First-principles data

r2SCAN+rVV10 gives a slab model of the monoclinic Hf$_{0.5}$Zr$_{0.5}$O$_2$ (100) surface (P21/c, free-standing, 6 cation layers) (alternating planes of hafnium and zirconium, uptake of 2 HF per 27 Å² cell on each face) (remark: not checked against measurements) an average cation–F bond length for surface F coordinated to 1 cation of 1.93 Å, a mean Bader charge on surface fluorine atoms coordinated to 1 cation of -0.71 e, a mean cation–O bond length for 4-coordinate O at the surface of 2.18 Å, an average Bader charge on surface O atoms bonded to 4 cations of -1.35 e, an average M–OH bond length for surface OH coordinated to 2 cations of 2.14 Å and a mean Bader charge of surface μ_2-OH of -0.65 e.

r2SCAN+rVV10 predicts that a freestanding (100)-oriented ZrO$_2$ thin film 4 cation layers thick, cut from the ferroelectric orthorhombic Pca2_1 phase (polarization along c, fluorine substituted for oxygen 2:1 on both surfaces, 2 O replaced per surface per 26 Å² cell) (remark: not checked against measurements) has an average cation–F bond length for surface F coordinated to 1 cation of 1.90 Å, a mean Bader charge on surface fluorine atoms coordinated to 1 cation of -0.66 e, a mean cation–F bond length for 2-coordinate F at the surface of 2.11 Å, an average Bader charge on surface F atoms bonded to 2 cations of -0.74 e, a mean cation–O bond length for 3-coordinate O at the surface of 2.13 Å and an average Bader charge on surface O atoms bonded to 3 cations of -1.33 e.